First-principles data

With r²SCAN, we obtain for Se in place of Ge or Si at the interface of SiO2 on Si0.5Ge0.5(001) (0.81×10¹⁴ per cm²) (remark: another sort of site lies lower; the reference site may not be converged; an idealized interface; this method failed its lab check) a segregation energy (from the interior of Si0.5Ge0.5) of 0.10 eV.
With r²SCAN, we obtain for Ag₃Sn on AlGaN₂(101̄0) an interface energy of 1.69 J/m².
Calculations on tetragonal AgInSe₂(101) with a rhombohedral GeSb₂Te₄(0001) overlayer with r²SCAN+rVV10 with HSE06 band edges yield a valence offset (film less substrate) of 0.95 eV.
Calculations on cubic CdTe(100) with an orthorhombic Si₂CN₄(100) overlayer with r²SCAN+rVV10 with HSE06 band edges yield a valence offset (film less substrate) of -1.94 eV and a conduction offset (film less substrate) of 2.54 eV.
Calculations on tetragonal BaTiO₃(100) covered by orthorhombic SrRuO₃(010) with r²SCAN+rVV10 (remark: this method failed a lab check: work of separation) yield a work of separation of 2.92 J/m².
Calculations on amorphous Be0.8Ca0.2O1 on 4H-SiC with dielectric-dependent PBE0 (remark: a learned potential made the glass) yield a theoretical insulator gap of 7.129 eV.
Calculations on a crystalline HfC/HfO₂ stack, with 4.5 interfacial O atoms per nm² with r²SCAN (remark: a learned potential made the glass) yield a work function of the parted electrode of 4.892 eV.
With r²SCAN+rVV10 with HSE06 band edges, we obtain for cubic TbHg(111) on apatite Ca₅P₃O₁₂F(0001) (remark: this method failed a lab check: a barrier's change between two metals on one substrate; 4f levels left out) an electron barrier of 2.50 eV and a hole barrier of 5.05 eV.